Calculated properties

ordered Ta0.5Nb0.5N (#187) by DFT-PBEsol (remark: without LO-TO splitting) -> highest zone-center phonon 617 cm⁻¹